compound & symmetry & functional & calculated band gap Eg [eV] \\
\hline
Rb4BiPu3Se8 & R-3m & HSE06 & 2.52 \\